| Crystal | Space group | System | Theory | Remark | Theoretical band-gap energy [eV] | measured |
|---|---|---|---|---|---|---|
| Mg2GaPN4 | Pmn21 | - | HSE06 | - | 4.06 | - |
| ZnCdMg2Se4 | Cm | (010)-oriented surface, 6.3 Å thick | HISS | - | 3.63 | - |
| Mg2Cd3S5 | R-3m | (11-20) surface, 3.8 Å film | HSE06 | - | 2.36 | - |
| ZnCu3Ca2 | P63/mmc | (10-10)-oriented surface, 13.8 Å thick | HSE06 | - | 0.00 | - |
| Hg3STe2 | Imm2 | (100)-oriented surface, 4.5 Å thick | HSE06 | - | 2.02 | - |
| NiTe5 | P2/m | - | HSE06 | - | 0.00 | - |
| Al2ZnAu2La | P-3m1 | (11-20)-oriented surface, 8.8 Å thick | LDA | - | 0.00 | - |
| galena (PbS) | Fm-3m | - | HSE06 | - | 0.89 | band gap = 0.42 eV (300 K) |
| CaRuP | - | (100) film, about 12 Å thick (on the ordered crystal's own axes), with Sr for the outermost Ca | HSE06 | - | 0.00 | - |
| Ag2AlTe3 | Cc | - | PBEsol | - | 0.00 | - |
| Cu2SiO3 | Cmc21 | - | LAK | - | 1.67 | - |
| rhombohedral CoLaO3 | - | - | HSEsol | - | 2.47 | band gap = 0.3 eV |
| Ga2In2Se3Te | Pm | - | rSCAN | - | 0.79 | - |
| CuNb2Se6 | C2/m | - | vdW-DF-cx | - | 0.00 | - |
| AlCu2Ni | I-4m2 | (100)-oriented surface, 7.2 Å thick | PBEsol | - | 0.00 | - |
| Ga2Al2PSb3 | Cm | (010) surface, 10.5 Å film | PBEsol | - | 0.46 | - |
| InMgBa4 | P4/mmm | (110)-oriented surface, 12.0 Å thick | HSE06 | - | 0.00 | - |
| Ir2CaO6 | P-31m | (10-11)-oriented surface, 9.9 Å thick | MVS | doubtful: the gap is so narrow that the bands may be crossed or inverted | 0.07 | - |
| Rb2NaP | P63/mmc | (10-10) surface, 4.6 Å film | HSE06 | - | 0.30 | - |
| SrNiAl2 | R-3m | - | HSE06 | - | 0.00 | - |
| Ga2Cu2LaMg | P-3m1 | - | HSE06 | - | 0.00 | - |
| Zr2HfS6 | R-3 | two-dimensional crystal, layer count 1 | vdW-DF3-opt2 | - | 1.17 | - |
| V3GaC | Cmcm | - | HSE12 | - | 0.00 | - |
| Sn2W2Te3S5 | P1 | - | HSE06 | - | 0.00 | - |